Calculations on scandium on the hafnium site paired with fluorine on the oxygen site in monoclinic hafnium oxide (charge 0, on the O site with 3 Hf at 2.04 to 2.14 Å, atom: F with 2 Hf at 2.13 to 2.25 Å, 1 Sc at 2.19 Å and 4 O at 2.52 to 2.76 Å, part of the defect) with HSE06 ΔSCF on r2SCAN geometries (remark: such values missed their lab check, which had only other elements) yield a F 1s core-level binding energy shift relative to substitutional F on the O site in charge state +1 of -0.52 eV.